First-principles data

compound	case	method	remark	result
free-standing (101) slab of tetragonal (P42/nmc) ZrO₂ with 6 cation layers	bare slab, Ga-doped in the central layers, 2 Zr replaced and 1 O removed per 45 Å² cell, indexed to a 3.6 × 3.6 × 5.2 Å cell	r²SCAN+rVV10	not checked against measurements; the doped film is only metastable	dopant solution energy per Ga atom, β-Ga₂O₃ consumed and monoclinic ZrO₂ released 1.021 eV per Ga; size of the change in the vacuum-level discontinuity caused by doping 0.07 eV
a free-standing (0001) film of 7 cation layers cut from α (corundum, R-3c) Al2O3	indexed on a 4.8 × 4.8 × 13.0 Å cell, 2×2 cell, bare, doped with 1 Ga for Al per 78 Å² cell, dopants in the middle layers	r²SCAN on r²SCAN+rVV10 geometries	not checked against measurements	solution energy (taking up β-Ga2O3 and giving off corundum) 0.184 eV per Ga; size of the change in the vacuum-level discontinuity caused by doping 0.09 eV